| Formula | Space group | Case | Functional | Remark | log₁₀ c_eq (dissolved Cl atoms per host atom, T = 100 °C) | log₁₀ c_eq (dissolved Cl atoms per host atom, T = 400 °C) | log₁₀ c_eq (dissolved Cl atoms per host atom, T = 800 °C) |
|---|---|---|---|---|---|---|---|
| RuSi | Pm-3m | Cl in an interstitial position (Cl_i), under 1 bar of Cl2, if no compound forms | r2SCAN+rVV10 on rescaled r2SCAN geometries | not checked against measurements; the small cell strains the interstitial, raising its energy | -124.0 | -70.8 | -46.0 |
| Ir | Fm-3m | Cl in an interstitial position (Cl_i), under 1 bar each of HCl and H2, if no compound forms | PBEsol on rescaled r2SCAN geometries | not checked against measurements; the small cell strains the interstitial, raising its energy | -130.0 | -74.5 | -48.7 |